First-principles data

polar orthorhombic (Pca21) Hf0.5Zr0.5O2 with La on 3.12% of the cation sites and F on 1.56% of the anion sites (stress-free, one quasi-random Zr16Hf15LaO63F cell, uniform polarization reversal through the tetragonal structure) was studied in LDA (remark: the same calculation in r2SCAN+rVV10 missed its lab check; real films switch at far lower fields), where its intrinsic coercive field for forward switching, from the steepest slope of the energy path equals 12.5 MV/cm and its backward intrinsic coercive field (maximum-slope estimate from the switching path) equals 13.3 MV/cm.
Within rev-vdW-DF2, the band of the O-H stretch of weakly hydrogen-bonded OH bonded to two Zn (one mode per cell) at the reacting site after the step O-H* + O-MoO2Cl* → (O)2MoO2* + HCl (earlier: MoO2Cl2 binds at O-H and loses Cl as HCl) on OH-terminated amorphous InGaZnO₄ (6.9 OH nm⁻²) (cell area 1.2 nm²) (remark: one small patch, and a learned potential made the glass; the product may have lower forms) is found to have an average interatomic distance in the bonds that stretch of 0.975 Å.
Within PBEsol on HSE06 geometries, Ta incorporated on the Si sublattice in zinc-blende SiGe (an ordered alloy, charge 0, spin 1/2, about D2d symmetry) is found to have a total germanium spin population of 0.20 electrons, a total silicon spin population of 0.15 electrons and a total tantalum spin population of 0.65 electrons.
The band of the N-C stretch of CH2 bonded to C and N (mixed with the N-C stretch of CH3 bonded to N; 2 modes per cell) at the reacting site after the step O-H* + O-Hf(NEtMe)3* → (O)2Hf(NEtMe)2* + HNEtMe (earlier: Hf(NEtMe)4 binds at O-H and loses NEtMe as HNEtMe) on OH-terminated amorphous SiO₂ (4.1 OH nm⁻²) (cell area 1.5 nm²) was studied in r²SCAN+rVV10 (remark: such values missed their lab check in r2SCAN+rVV10; one small patch, and a learned potential made the glass; the product may have lower forms), where its intensity-weighted mean harmonic frequency equals 1170 cm^-1.
Within RPBE-D3(0) on r²SCAN+rVV10 geometries, 1H-MoS₂ monolayer (free-standing) with two nearest-possible S vacancies on opposite faces, plus one C atom (remark: barely checked against measurements) is found to have an energy required to remove the atom from its most stable site to the free-atom state of 7.71 eV.
Within HISS, Pd on Ga's site in beta-Ga2O3 in C2/m (on the Ga site with 6 O neighbours at a mean 2.00 Å, net spin 0 μB at charge +1 and 1 μB at charge 0) (remark: the host also self-traps holes; such barriers missed their lab check, and real ones can be far lower) is found to have a classical hole capture barrier at charge 0 from the configuration coordinate diagram of 0.45 eV and a nonradiative hole capture barrier in the Marcus approximation, charge state 0 before capture of 0.37 eV.
Within HSE06 ΔSCF on r²SCAN+rVV10 geometries, a surface Hf atom (bonded to 7 O, and to Br of the adsorbate; 2.2 Å below the adsorbate-free surface's top heavy atom; one of 2 alike) beside intact adsorbed SiBr4 on hydroxylated monoclinic HfO2(-111), with 2.3 terminal OH and 2.3 bridging OH per nm² (coverage 0.76 per nm²) (remark: its lab check passed, but had no case like this; partly dissociated, with a bond stretched by over 18%; its calibration, in a metal, may not carry over; at best metastable, as a reacted form is lower; less sure for a transition metal in a compound) is found to have a Hf 4f7/2 core-level binding energy (CLBE, from the surface's pre-adsorption vacuum level, aligned to one measured peak) of 21.46 eV.
A kink in the [-111]-directed step bounding the (211) terrace of Mo in #229 (from the unreconstructed (15 5 8) vicinal surface, kink spacing 8.1 Å, terrace width 10.6 Å) was studied in GGA-PBEsol, where its reduction in kink energy due to relaxation equals 130 meV and its total coordination deficit per kink relative to the straight step (r_cut = 3.25 Å) equals 0.67.
Within spin-polarized r²SCAN+rVV10 on geometries relaxed without spin, a shorted capacitor of tetragonal (P4mm) BaTiO3 (001) on SrO-ended SrRuO3(001) and under TiN(001) (17 cation planes thick, ending in TiO2, cubic perovskite SrRuO3 and rock-salt TiN strained to fit the film, abrupt single-domain model, polarized away from the top interface) (remark: the same calculation in HSE06 missed its lab check; the top electrode is strained by up to 6.1%; sensitive to the k-mesh; sensitive to spin; a band edge is near the Fermi level in r2SCAN+rVV10, so carriers may spill into the film; electrons in the film probably pin an interface's barrier) is found to have a Φ_n (P pointing away from the interface) of 0.07 eV, an electron Schottky barrier height with polarization pointing toward the interface of -0.04 eV, a hole SBH at the interface on the tail side of the polarization vector of 2.16 eV and a hole barrier height for polarization directed toward the interface of 2.27 eV.
Within B3LYP-D4/C-PCM, the third transition state in the aqueous oxidation of the Ge-Ge bond of Ge(OH)3-GeH3 (a cluster model of germanium) by peracetic acid with HF (3 further explicit waters, etchant at 1 mol/L, its parts already together, multistep oxidation; at this point: Ge-O forms) is found to have a Ge–Ge distance to the leaving group of 2.445 Å, a magnitude of the imaginary wavenumber of 52 cm^-1, a Ge···O distance for the bond being formed of 2.651 Å and an angle of the bond being formed to the leaving-group bond of 80 deg.
La incorporated on the In sublattice in InN (direction-averaged, at a neutral defect density of 1e20 cm^-3) was studied in HSE06 (partly with r²SCAN force constants) + T-matrix and Boltzmann transport (remark: the same calculation in r2SCAN missed its lab check), where its phononic thermal conductivity k_ph at 200 K equals 108 W/m·K, its phononic thermal conductivity k_ph at 400 K equals 59.2 W/m·K and its phononic thermal conductivity k_ph at 600 K equals 39.9 W/m·K.
Within HSE, the C–vacancy pair in Ge (at the measured lattice, charge -3, spin 1/2, about Cs symmetry, nucleus: Ge with 3 Ge at 2.50 to 2.51 Å, 4.12 Å from the atom with the most spin, mean of 2 alike) is found to have a Voronoi atomic spin population ρ of 0.007 electrons, a local s-channel spin population (PAW-sphere projection) of 0.002 electrons and a p-projected spin magnetization within the atom's PAW sphere of 0.003 electrons.
Within RPBE on rescaled rev-vdW-DF2 geometries, substitutional Ti on the Ta site 0.6 Å below the N-terminated ε-TaN(10-11) surface (remark: the same calculation in rev-vdW-DF2 missed its lab check on pure metals) is found to have a ΔE_sub (Ti from Ti(s), Ta to Ta(s)) of -1.24 eV and an energy of segregation from the corresponding site 3.7 Å deep to this site (negative if favorable) of -0.25 eV.
The reaction O-AlEt2* + H2O2 → O-AlEt(OEt)* + H2O (oxidant's insertion; following O-H* + AlEt3 → O-AlEt2* + C2H6; the grafted Al is bonded to one O and one OH of the surface) on α-Al₂O₃(0001), hydroxylated, 15.3 bridging OH groups/nm² (1.37 nm² surface cell) was studied in r²SCAN+rVV10, where its R(Al-O) in the transition-state geometry, new bond equals 2.01 Å, its R(C-O) in the transition-state geometry, new bond equals 2.51 Å, its R(H-O) in the transition-state geometry, new bond equals 1.99 Å, its TS bond length of the Al–C bond that is cleaved equals 2.11 Å, its d(O–O) at the TS (bond cleaved) equals 1.63 Å and its TS bond length of the O–H bond that is cleaved equals 0.97 Å.
The band of the O-H stretch of hydrogen-bonded OH bonded to two Zr (3 modes per cell) at the reacting site before the step O-H* + MoO2Cl2 → O-MoO2Cl* + HCl on (001) facet of monoclinic ZrO₂ hydroxylated to 7.5 bridging OH sites per nm² (cell area 1.1 nm²) was studied in r²SCAN+rVV10 (remark: such values missed their lab check in r2SCAN+rVV10), where its intensity-weighted mean harmonic frequency equals 3541 cm^-1 and its ω_harm (D in place of H) equals 2577 cm^-1.
A Zn atom (bonded to 4 O; 3.21 Å from the defect) at an O vacancy (charge +2; the missing O was bonded to 4 Zn; nearest metals Zn at 2.4 Å, Zn at 2.5 Å, Zn at 2.7 Å, Zn at 2.8 Å and Zn at 3.2 Å) in amorphous Ga-Zn oxide (Ga:Zn = 1:2) was studied in r²SCAN (remark: not checked against measurements; a learned potential made the glass; without the cell's charged background, about 0.2 eV higher per unit of positive charge; with the core hole its sign may differ), where its Zn 1s BE shift (initial state only) vs. mean Zn BE of the defect-free film equals -0.01 eV and its Zn 1s binding energy shift in the initial-state approximation, relative to the same atom without the defect equals 0.15 eV.
An O atom (neighbours Ga at 1.85 Å (which has 4 O), Ga at 1.95 Å (5 O), In at 2.13 Å (3 O); 2.87 Å from the defect) at an O vacancy (charge +1; the missing O was bonded to 1 In and 2 Ga; nearest metals In at 2.1 Å, Ga at 2.2 Å, Ga at 2.4 Å, Ga at 2.8 Å and Ga at 2.8 Å) in amorphous In-Ga oxide (In:Ga = 1:5) was studied in LAK on r²SCAN geometries (remark: not checked against measurements; a learned potential made the glass; this form is never the stable one in HSE06), where its ¹⁷O isotropic hfcc equals -115 MHz, its smallest-magnitude ¹⁷O A-tensor principal component equals -102 MHz, its ¹⁷O hyperfine coupling A_yy (intermediate-magnitude principal value) equals -103 MHz and its principal ¹⁷O HFCC (largest in magnitude) equals -141 MHz.
Within transition-state theory on HSE06-D3(BJ)//r²SCAN+rVV10, the etch step *OH + *OH → *O + H2O(g) (H2O forming from OH and a neighbouring OH; once the site has reacted with 2 HBr) on clean NiO(100) surface (1.38 nm² surface cell) (remark: not checked against measurements; no Hubbard U; the initial surface may have a lower form) is found to have a log10 of the barrier-crossing rate constant in s⁻¹ at 25 °C of -18.0, a log10 of the barrier-crossing rate constant in s⁻¹ at 250 °C of -4.6 and a log10 of the barrier-crossing rate constant in s⁻¹ at 600 °C of 2.5.
B incorporated on the P sublattice in InP (neutral charge state, spin magnetic moment 2 μ_B) was studied in r²SCAN (remark: rough, as its electronic state depends on the k-points; sensitive to a small gap between the defect's levels), where its smallest eigenvalue of the on-site force-constant matrix of B equals 5.7 eV/Å², its B self-force constant in the principal direction of intermediate stiffness equals 5.7 eV/Å² and its on-site IFC of B (stiffest axis) equals 11.0 eV/Å².
Ti incorporated on the Y sublattice in cubic Y₂O₃ (Y site with O coordination number 6 and average bond distance 2.28 Å, supercell moment 1 μB for charge 0, 2 μB for charge -1) was studied in HSE06 + one-dimensional multiphonon theory (remark: other routes probably dominate; such values missed their lab check badly, and real capture can be far faster), where its electron capture cross section by direct multiphonon emission at 300 K for the defect in charge state 0 equals 1.3e-19 cm², its electron capture cross section by direct multiphonon emission at 150 K for the defect in charge state 0 equals 6.7e-20 cm², its electron capture cross section by direct multiphonon emission at 450 K for the defect in charge state 0 equals 2.5e-19 cm², its nonradiative electron capture coefficient at 300 K, direct multiphonon emission, for a center initially in charge state 0 equals 2.1e-12 cm³/s and its apparent activation energy for thermally activated electron capture, from σ_n(T) near 300 K, capture at charge 0 equals 0.04 eV.
Ti on Si's site near the interface of nitrided SiO2 on the polar faces of 4H-SiC (Si-face 4H-SiC(0001)/nitrided SiO₂ interface 1, 3.1 Å on the 4H-SiC side) was studied in TASK (remark: one site in one model), where its Fermi level above the 4H-SiC VBM at which charge states 0 and -1 have equal formation energy equals 2.68 eV.
Within r²SCAN, an O atom (bonded to 3 Ga; 3.88 Å from the defect) at an O vacancy holding two H (charge +2; as one H on metal and a hydroxyl; the missing O was bonded to 2 Ga and 1 Zn; nearest metals Ga at 1.8 Å, Ga at 1.9 Å, Zn at 2.6 Å, Ga at 2.9 Å and Ga at 3.7 Å) in amorphous phase of In-Ga-Zn-O with 1:4:1 cation stoichiometry (remark: not checked against measurements; a learned potential made the glass; without the cell's charged background, about 0.2 eV higher per unit of positive charge; with the core hole its sign may differ) is found to have an O 1s BE shift (initial state only) vs. mean O BE of the defect-free film of 0.71 eV and an O 1s binding energy shift in the initial-state approximation, relative to the same atom without the defect of 0.11 eV.
Within HSE, Be on Al's site next to Y on Al's site in wurtzite AlN in P63mc (in its lowest form at each charge) (remark: not checked against measurements) is found to have a change in defect formation energy at -1.5% volumetric strain under hydrostatic deformation, charge state 0 of 134 meV, a change in defect formation energy at +1.5% volumetric strain under hydrostatic deformation, charge state 0 of -135 meV, a strain-induced shift in formation energy under -2% in-plane biaxial strain on (001), charge state q = 0 of 274 meV, a strain-induced shift in formation energy under +2% in-plane biaxial strain on (001), charge state q = 0 of -344 meV, a change in defect formation energy at -1% strain under uniaxial stress along [100] for charge state 0, most favorable orientation of 20 meV and a change in defect formation energy at +1% strain under uniaxial stress along [100] for charge state 0, most favorable orientation of -91 meV.
N on O's site next to Zr on La's site in hexagonal La2O3 in P-3m1 (charge +3, spin 1/2, on the O site with 4 La at a mean 2.39 Å, about C1 symmetry, nucleus: O with 1 N at 1.36 Å and 5 La at 2.61 to 2.94 Å, 1.36 Å from the atom with the most spin) was studied in HSE, where its ¹⁷O principal hyperfine coupling constant (smallest in magnitude) equals 14.2 MHz, its principal component of A(¹⁷O) with the second-largest magnitude equals 17.9 MHz, its ¹⁷O HFC principal value A_ii (greatest in magnitude) equals -103 MHz and its core spin-polarisation contribution to A_iso(¹⁷O) equals 32.3 MHz.
the reaction RuF5* → RuF4* + F* on Ru(0001) precovered with 11.8 F per nm² (1.02 nm² cell) was studied in rev-vdW-DF2 (remark: the barrier may be too high, as the path starts above the reactants' lowest state), where its length of the breaking Ru-F bond in the transition state equals 2.38 Å, its magnitude of the imaginary frequency at the transition state in the rigid-slab approximation equals 142 cm^-1, its Bader charge on the adsorbate in the transition state (net) equals -0.88 e and its zero-point energy contribution to the forward activation barrier equals -0.05 eV.
Within r²SCAN, an O atom (neighbours Ga at 1.87 Å (which has 3 O), Zn at 1.88 Å (3 O), Zn at 2.10 Å (4 O), Zn at 2.23 Å (4 O); 4.03 Å from the defect) at an O vacancy holding one H (charge 0; as H on metal; the missing O was bonded to 2 Ga and 2 Zn; nearest metals Zn at 2.0 Å, Zn at 2.1 Å, Ga at 2.1 Å, Ga at 2.3 Å and Zn at 3.1 Å) in amorphous In-Ga-Zn oxide (In:Ga:Zn = 1:3:6) (remark: a learned potential made the glass; this form is never the stable one in HSE06) is found to have a l = 0 component of the spin population in the atom's PAW augmentation sphere of 0.004 electrons and a p-projected spin density integrated over the atomic PAW sphere of 0.065 electrons.
Y incorporated on the Ge sublattice adjacent to Al incorporated on the Ge sublattice in hexagonal GeO₂ (charge -1, spin 1/2, about C1 symmetry, nucleus: Ge with 4 O at 1.71 to 1.75 Å, 3.58 Å from the atom with the most spin) was studied in PBEsol on HSE06 geometries (remark: the isotropic part lacks core polarization), where its isotropic component of the germanium-73 hyperfine tensor equals 3.64 MHz and its ⁷³Ge anisotropic hf coupling A_aniso (A∥ = A_iso + 2A_aniso) equals 0.06 MHz.
As incorporated on the O sublattice in bixbyite In₂O₃ in #206 (μ_tot(q = +3) = 0 μB, μ_tot(q = +2) = 1 μB, q = +3 in a metastable atomic configuration) was studied in HISS (remark: it has rearranged away from the named sites; a lower electronic state was found; one charge is never the lowest (negative U); such values missed their lab check), where its Franck–Condon energy E_FC in final charge state +3, from the ground-state geometry of initial charge state +2 equals 2.57 eV.
Within r²SCAN, Si on Hf's site next to Ta on Hf's site in HfZrO4 in Pc (polar orthorhombic phase, Hf and Zr in alternate (001) planes, charge +1, atom: Si with 4 O at 1.65 to 1.70 Å, part of the defect) is found to have a ground-state Bader charge of Si of 3.16 e.
Within LDA + Landauer transport, Co_Al at the Σ7 (321)[-111] STGB in CsCl-type RuAl (with 3.0 solute atoms per square nanometre) (remark: the same calculation in r2SCAN missed its lab check on pure metals' clean boundaries; what a magnetic solute adds depends strongly on the functional; may not be converged) is found to have a ΔRA relative to the clean boundary of 0 fΩ m², an area-normalized resistance of 1.07 fΩ m², a R̄ of 59.4 % and an areal Landauer conductance of 0.5558 ×10¹⁵ S/m².
Within ωB97X-D3(BJ), gaseous Sc(NH2)(OEt)2⁺ (doublet, cation of: amidodiethoxoscandium) is found to have a ZPVE of 4.486 eV.
Within GGA-PBEsol, C interstitial at the 60° 1/2⟨110⟩ dislocation in Au in #225 (b = 1/2⟨110⟩, line direction ⟨110⟩, slip plane (111), defect spacing of 8.7 Å along the line) is found to have a C nearest-neighbour distance at the dislocation core of 2.05 Å, a q_Löwdin(C) at the dislocation core of -1.02 e, a distance of the lowest-energy site from the dislocation core centre of 2.6 Å and a ΔV/V (Voronoi) of its most favorable site in the clean core of 2.9 %.